| Compound | Space group | Method | Spin polarization P of the electric current [%] |
|---|---|---|---|
| K₈Rh₃O₈ | C2/m | DFT (r2SCAN) | 100 |